First-principles data

compound	space group	method	bulk modulus B [GPa]
Ca2Ni2Cu	Immm	SevenNet-l3i5 (machine-learned potential)	65
Li2InAlSSe3	P1	PET-OMAD-S (machine-learned potential)	37
In2Ga3As2Sb3	Imm2	SevenNet-0 (machine-learned potential)	41
Sc3SnC2	P63/mmc	r2SCAN	100